{"formula": "Cu₂TeCl₆", "case": "V_Te× center in a sheet, 36-atom supercell", "xc": "r2SCAN", "height difference Δz between the highest and lowest atoms [Å]": 3.285, "average outward displacement of the defect's nearest neighbors [Å]": 0.069, "maximum host-atom displacement [Å]": 0.865}
{"formula": "HfVS₂Se₂", "case": "v_Hf× center in a sheet, 36-atom supercell", "xc": "PBEsol", "height difference Δz between the highest and lowest atoms [Å]": 3.083, "average outward displacement of the defect's nearest neighbors [Å]": -0.085, "maximum host-atom displacement [Å]": 0.224}
{"formula": "Hf₅S₈Se₂", "case": "V_Hf× center (next to 4 S and 2 Se) in a sheet, 30-atom supercell", "xc": "r2SCAN", "remark": "doubtful: the cell, or its vacuum, may be too small for this result", "height difference Δz between the highest and lowest atoms [Å]": 3.592, "average outward displacement of the defect's nearest neighbors [Å]": 0.113, "maximum host-atom displacement [Å]": 0.689}
{"formula": "Mo₅S₇SeTe₂", "case": "I_Te center (site 2 of 2) in a sheet, doped with 16.7% iodine", "xc": "r2SCAN", "height difference Δz between the highest and lowest atoms [Å]": 4.310, "doped-site bond distance d_avg, averaged over the 3 nearest neighbours [Å]": 2.912, "areal strain based on area per atom [%]": 0.064}
{"formula": "SnPt₂O₆", "case": "V_O× center (next to 3 Pt) in a sheet, 27-atom supercell", "xc": "r2SCAN", "height difference Δz between the highest and lowest atoms [Å]": 2.034, "average outward displacement of the defect's nearest neighbors [Å]": -0.058, "maximum host-atom displacement [Å]": 0.086}
{"formula": "SbS₂", "case": "Bi_S center (next to 1 Sb) in a sheet, sublattice concentration 1/20", "xc": "HSE06", "height difference Δz between the highest and lowest atoms [Å]": 2.915, "mean separation between the doped site and its nearest neighbour (NN) [Å]": 2.926}
{"formula": "brucite-type H₂CoO₂", "case": "sheet, 1-layer slab", "xc": "r2SCAN+rVV10", "height difference Δz between the highest and lowest atoms [Å]": 4.050, "length of lattice vector a [Å]": 3.087}
{"formula": "CsHSe", "case": "(100) film, about 10 Å thick (on the ordered crystal's own axes), with Tl for the outermost Cs", "xc": "PBEsol", "height difference Δz between the highest and lowest atoms [Å]": 6.054, "dNN between a substituted site and the rest of the film [Å]": 2.872}